{"formula": "a bilayer of WSSe (S-W-Se from the bottom) on WSSe (Se-W-S from the bottom) in AbA BcB stacking", "case": "at -2% biaxial strain, sites lettered from the bottom, anions in capitals", "xc": "rev-vdW-DF2", "remark": "not checked against measurements", "calculated E_gap [eV]": 1.18}